According to r²SCAN, B$_{6}$Nb$_{2}$TiV$_{2}$ (space group Cmmm, #65) has a partial DOS of Ti 3d states at E$_{F}$ per eV and Ti atom of 0.30, a partial DOS of Nb 4d states at E$_{F}$ per eV and Nb atom of 0.29, a partial DOS of V 3d states at E$_{F}$ per eV and V atom of 0.61 and a partial DOS of B 2p states at E$_{F}$ per eV and B atom of 0.039. According to r²SCAN, Pd$_{5}$Si$_{2}$Y (space group Immm, #71) has a partial DOS of Y 4d states at E$_{F}$ per eV and Y atom of 0.46, a partial DOS of Pd 4d states at E$_{F}$ per eV and Pd atom of 0.27 and a partial DOS of Si 3p states at E$_{F}$ per eV and Si atom of 0.40. At the r²SCAN level, BCoInNi$_{2}$ (space group P4/mmm, #123) shows a partial DOS of Co 3d states at E$_{F}$ per eV and Co atom of 0.53, a partial DOS of Ni 3d states at E$_{F}$ per eV and Ni atom of 0.49, a partial DOS of In 5s states at E$_{F}$ per eV and In atom of 0.015, a partial DOS of In 5p states at E$_{F}$ per eV and In atom of 0.19 and a partial DOS of B 2p states at E$_{F}$ per eV and B atom of 0.24. At the r²SCAN level, NbPt$_{14}$Zn (space group P4/mmm, #123) shows a partial DOS of Nb 4d states at E$_{F}$ per eV and Nb atom of 0.52, a partial DOS of Pt 5d states at E$_{F}$ per eV and Pt atom of 1.06 and a partial DOS of Zn 3d states at E$_{F}$ per eV and Zn atom of 0.015. At the r2SCAN+rVV10 level, BaYPdTe3 (space group Cmcm) shows a partial DOS of Ba 5d states at E$_{F}$ per eV and Ba atom of 0.13, a partial DOS of Y 4d states at E$_{F}$ per eV and Y atom of 0.22, a partial DOS of Pd 4d states at E$_{F}$ per eV and Pd atom of 1.02, a partial DOS of Te 5s states at E$_{F}$ per eV and Te atom of 0.010 and a partial DOS of Te 5p states at E$_{F}$ per eV and Te atom of 0.56. At the r²SCAN level, C$_{4}$Hf$_{2}$NbTa (space group P2/m, #10) shows a partial DOS of Hf 5d states at E$_{F}$ per eV and Hf atom of 0.25, a partial DOS of Ta 5d states at E$_{F}$ per eV and Ta atom of 0.47, a partial DOS of Nb 4d states at E$_{F}$ per eV and Nb atom of 0.68 and a partial DOS of C 2p states at E$_{F}$ per eV and C atom of 0.17. At the r²SCAN level, CuSiSr (space group P$\bar{6}$m2, #187) shows a partial DOS of Sr 4d states at E$_{F}$ per eV and Sr atom of 0.35, a partial DOS of Cu 3d states at E$_{F}$ per eV and Cu atom of 0.18 and a partial DOS of Si 3p states at E$_{F}$ per eV and Si atom of 0.86. According to r²SCAN, Ir$_{3}$MgSi$_{4}$Y$_{2}$ (space group P$\bar{4}$m2, #115) has a partial DOS of Y 4d states at E$_{F}$ per eV and Y atom of 0.54, a partial DOS of Ir 5d states at E$_{F}$ per eV and Ir atom of 0.45 and a partial DOS of Si 3p states at E$_{F}$ per eV and Si atom of 0.30.